[r2SCAN on r2SCAN+rVV10 geometries] hydroxylated m-HfO₂(1̄11) with 2.3 terminal OH, 2.3 bridging OH and 2.3 H₂O per nm², surface Hf atom (bonded to 6 O, and to F of the adsorbate; 1.8 Å below the adsorbate-free surface's top heavy atom; one of 2 alike) beside reacted XeF2 (split into Xe (with no bond to the surface) and 2 × F (on Hf)), at a coverage of 0.76/nm² (remark: other products may be lower): net Bader charge of the hafnium atom in the ground state = 2.71 e, final-state partial charge on Hf from Bader analysis, including the charge of the core hole = 2.88 e, CLS_max − CLS_min for Hf 4f7/2 over like atoms (initial state) = 0.35 eV
[r²SCAN] interstitial Hf in amorphous Ta₃₉Al₁₄N₄₇, starting positions at the largest voids, after relaxation, mean over sites (remark: a learned potential made the glass): Bader partial charge of hafnium at rest, not at the saddle point = 1.98 e, V_B(Hf), relaxed site = 12.3 Å3, Hf magnetic moment at the energy minimum = 0 Bohr magnetons, separation of the hafnium atom from its closest neighbor in the relaxed state = 2.13 Å
[r²SCAN] 2H-aluminum nitride, pair made of an interstitial H atom and Hf replacing Al, charge 0, atom: Hf with 1 H at 1.85 Å and 4 N at 2.04 to 2.11 Å, part of the defect: net Bader charge on Hf in the ground state = 2.24 e